Simulation summary

Compound, Space group, Case, Theory, Remark, Hole mass (harmonic mean over directions) [m_e]
C9H6FNO3Se, "P-1, No. 2", -, r2SCAN+D3(BJ), doubtful, 3.418
C16H8N2, "P-1, No. 2", 3 GPa, rVV10, -, 1.874
Ga2ZnS4, "Fd-3m, No. 227", -, PBEsol+D3(BJ), -, 0.685
CuMgKSe2, "P2/c, No. 13", -, r²SCAN, -, 1.179
CH7P7O4, Pc, at 3 GPa, DFT-LDA, doubtful, 1.165
C16H11ClO, "P1, No. 1", -, rVV10, -, 2.541
PtNi3Ti3Sb4, "Cm, No. 8", at the lattice parameters of Ti3Ni3PtBi4, GGA-PBEsol, -, 0.764
C16H8F2N2S2, "P2_1/c, No. 14", -, r2SCAN+D3(BJ), -, 1.509
Ga2AlB3N6, P-62m, -, SCAN, doubtful, 0.690
SnSi3O6, "R3, No. 146", at the lattice parameters of SnGe3O6, rev-vdW-DF2, doubtful: two programs disagree under rev-vdW-DF2, 0.726
LaNaK2F6, "I4/m, No. 87", -, GGA-PBEsol, doubtful, 3.903
AlGaY2N4, "C2/m, No. 12", "+1% uniaxial deformation along [010], cell otherwise fixed", TASK, -, 0.588